- reaction Ta(N(CH3)2)2(NH2)* → Ta(N(CH3)2)2* + NH2* on N-terminated ε-TaN(10-11): harmonic transition-state theory on RPBE//rev-vdW-DF2 base-10 logarithm of the forward reaction rate constant in s⁻¹ at 200 °C 6.2, base-10 logarithm of the forward reaction rate constant in s⁻¹ at 300 °C 7.4, base-10 logarithm of the forward reaction rate constant in s⁻¹ at 400 °C 8.3, log10 of the reverse reaction rate per site in s⁻¹ at unit coverages and 300 °C 3.0
- amorphous indium gallium zinc oxide with an atomic ratio of In:Ga:Zn = 1:3:2, O atom (bonded to 1 In, 1 Ga and 2 Zn at 1.91 to 2.23 Å), pristine structure from quench run 5: HSE06 on r2SCAN geometries (remark: such values missed their lab check; a learned potential made the glass) ¹⁷O quadrupolar coupling constant C_Q 3.19 MHz
- Ge(100)-(2×1), with one H on each dimer atom, etch step (*Ge)2(*GeH)GeH + HF(g) + HF(g) → (*Ge)2(*GeH)GeF + HF(g) + H2(g) (HF replacing H, with a second HF as the proton's relay), 1.28 nm² cell: HSE06-D3(BJ)//r2SCAN+rVV10 with a ωB97M-V cluster correction (remark: r2SCAN+rVV10 missed its lab check on barriers) barrier height ΔE‡ above the adsorbed pre-reaction complex 1.24 eV, energy of the transition state with respect to the infinitely separated reactants 0.78 eV, reverse activation energy relative to the adsorbed products 1.63 eV
- amorphous In-Ga mixed oxide with a molar In-to-Ga ratio of 1:1, O atom (bonded to 1 In and 2 Ga; 3.58 Å from the defect) at interstitial H (charge +1; as a hydroxyl; nearest metals In at 2.7 Å, In at 2.7 Å, Ga at 2.8 Å, In at 2.8 Å and In at 2.9 Å): LAK on r2SCAN geometries (remark: such values missed their lab check; a learned potential made the glass; includes a lasting rearrangement of the glass) ¹⁷O quadrupolar coupling constant C_Q 4.94 MHz